* WInO4 (space group Cmmm, No. 65), +2% (001) biaxial strain: hybrid DFT (HSE06) strain energy per atom 10.09 meV/atom, average of the two in-plane principal stresses (tension taken as positive) 6.735 GPa
* LiCuGa2Se4 (space group I-42m, No. 121), +0.5% strain applied along the [100] axis: BEEF-vdW strain energy per atom 0.068 meV/atom, uniaxial stress σ (positive in tension) 0.193 GPa
* Ba3CaTe4 (space group Cmmm), -1% biaxial strain in the (001) plane: DFT-PBEsol strain energy per atom 1.568 meV/atom, average of the two in-plane principal stresses (tension taken as positive) -0.651 GPa
* Rb2PdS2 (space group Immm, No. 71), +1% strain applied along the [100] axis: DFT (r2SCAN) strain energy per atom 0.754 meV/atom, uniaxial stress σ (positive in tension) 0.911 GPa
* LiSO3F (lithium fluorosulfate) (space group C2/m, No. 12), +0.75% (001) biaxial strain: r²SCAN+D3(BJ) strain energy per atom 0.239 meV/atom, average of the two in-plane principal stresses (tension taken as positive) 0.421 GPa
* hexagonal InGaO3 (space group P63/mmc, No. 194), +0.8% (11-20) biaxial strain: DFT (r2SCAN) strain energy per atom 1.135 meV/atom, average of the two in-plane principal stresses (tension taken as positive) 2.223 GPa
* chalcopyrite LiInTe2 (space group I-42d), +2.4% biaxial strain in the (110) plane, other dimensions held: PET-OMat-S (machine-learned potential) strain energy per atom 6.404 meV/atom, average of the two in-plane principal stresses (tension taken as positive) 1.202 GPa
* Ge5SSeTe3 (space group Cm, No. 8), -2% (001) biaxial strain: PET-OMAD-S (machine-learned potential) strain energy per atom 3.620 meV/atom, average of the two in-plane principal stresses (tension taken as positive) -1.163 GPa
* ScInN2 (space group R-3m, No. 166), +2.4% (0001) biaxial strain, out-of-plane dimension fixed: DFT (r2SCAN) strain energy per atom 20.11 meV/atom, average of the two in-plane principal stresses (tension taken as positive) 10.94 GPa
* MgCdZn3S5 (space group R3m, No. 160), +2% strain applied along the [1-100] axis: DFT (r2SCAN) strain energy per atom 1.971 meV/atom, uniaxial stress σ (positive in tension) 1.496 GPa
* wurtzite CdS (space group P63mc), +1.5% biaxial strain in the (0001) plane: DFT-PBEsol strain energy per atom 3.093 meV/atom, average of the two in-plane principal stresses (tension taken as positive) 1.397 GPa
* Cu2HgSiSTe2Se (space group Cm, No. 8), shear strain of +1.2% between the [001] and [010] directions: PET-OMat-S (machine-learned potential) strain energy per atom 0.249 meV/atom, shear stress 0.272 GPa
* Ga3AlN4 (space group P-43m, No. 215), +1.6% (001) biaxial strain: MS-B86bl strain energy per atom 3.521 meV/atom, average of the two in-plane principal stresses (tension taken as positive) 3.449 GPa
* SnSi2 (space group P3m1, No. 156), +1.2% (0001) biaxial strain: DFT (r2SCAN) strain energy per atom 3.563 meV/atom, average of the two in-plane principal stresses (tension taken as positive) 1.895 GPa
* Au6LiAg (space group Cmmm), +1.5% uniaxial strain along [010], other dimensions held: MACE-MPA-0 (machine-learned potential) strain energy per atom 1.517 meV/atom, uniaxial stress σ (positive in tension) 1.807 GPa
* ZrO2 (zirconium(IV) oxide) (space group Pca21, No. 29), -1% (010) biaxial strain: rigid-ion Morse (force field) strain energy per atom 3.915 meV/atom, average of the two in-plane principal stresses (tension taken as positive) -5.577 GPa